First-principles data

a free-standing (001) slab of monoclinic (P21/c) Hf<sub>0.5</sub>Zr<sub>0.5</sub>O<sub>2</sub> with 5 cation layers (Hf and Zr in alternate planes, bare) was studied in PBEsol on r2SCAN+rVV10 geometries (remark: not checked against measurements), where its surface energy (mean of both faces) equals 1.6 J/m², its energy relative to the bulk monoclinic (P21/c) phase equals 536.2 meV per cation, its energy of the crystal that it was cut from relative to the bulk monoclinic (P21/c) phase equals 0.1 meV per cation and its magnitude of the difference between its faces' vacuum levels equals 0.05 eV.
Within one-shot HSE06 on r2SCAN+rVV10 orbitals and geometries, a free-standing (010) film of 6 cation layers cut from monoclinic (P21/c) ZrO2 (at +3% biaxial strain, bare) (remark: not checked against measurements) is found to have a surface energy (mean of both faces, relative to the equally strained crystal) of 1.6 J/m², an energy relative to the bulk monoclinic (P21/c) phase without strain of 522.3 meV per cation and an energy of the equally strained crystal that it was cut from relative to the bulk monoclinic (P21/c) phase without strain of 44.1 meV per cation.
Within one-shot HSE06 on r2SCAN+rVV10 orbitals and geometries, a free-standing (001) slab of monoclinic (P21/c) HfO<sub>2</sub> with 2 cation layers (bare) (remark: not checked against measurements; it may have no barrier to the lower form; only metastable) is found to have a surface energy (mean of both faces) of 1.9 J/m² and an energy relative to the bulk monoclinic (P21/c) phase of 1531.3 meV per cation.